When the La-S pair (La_Hf–S_O) in monoclinic hafnia (charge 0, spin 1/2, on the O site with 3 Hf at a mean 2.08 Å, about C1 symmetry, nucleus: Hf with 7 O at 2.05 to 2.26 Å and 1 S at 2.74 Å, 2.74 Å from the atom with the most spin) is calculated with HSE (remark: this charge is never the stable one), the local spin population from Voronoi analysis is -0.006 electrons and the d contribution to the site's PAW-sphere spin magnetisation is -0.006 electrons. When polar o-HfO2 with 6.25% of the cations replaced by Sr and 3.12% of the O sites left vacant as compensation ((001) film, -2% biaxial strain, Hf30Sr2O62 SQS cell, homogeneous polarization switching via Pbcm with O crossing the cation planes) is calculated with HSE06 on r²SCAN+rVV10 geometries (remark: not checked against measurements), the energy barrier for polarization reversal is 141.8 meV per formula unit.